formula  case  theory  shortest bond from adsorbate H to surface Ru [Å]
H adatom on Ru(0001) precovered with 7.5 H atoms per nm²  slab cell with a surface area of 1.59 nm²  rev-vdW-DF2  1.88